compound & space group & case & theory & remark & result & observed \\
\hline
orthorhombic ZrTiLi$_2$ & Imma & - & GGA-PBEsol & - & electronic density of states near the Fermi level (within about 0.4 eV) 0.820 states/eV per atom; mixing energy relative to ZrLi and TiLi in the P4/nmm structure 16.34 meV/atom & - \\
wurtzite indium antimonide & P6$_3$mc & (10$\bar{1}$0) surface plane, 11.9 Å film & GGA-PBEsol & - & electron affinity 3.99 eV & InSb (cubic, F-43m): electron affinity 4.59 eV \\
orthorhombic manganese phosphide & - & (100) surface plane, 5.2 Å film & GGA-PBE & - & average nearest-neighbor distance 2.308 Å; distance between the top and bottom atomic planes of the slab 4.661 Å; shortest interatomic distance 2.304 Å & - \\
hexagonal CaGa$_2$ & P6$_3$/mmc & (10$\bar{1}$0) surface plane, 11.7 Å film & GGA-PBE & doubtful: the cells may differ in a second way, such as a distortion that only some of them made, so their differences needn't come from the stated change & WF 4.17 eV & - \\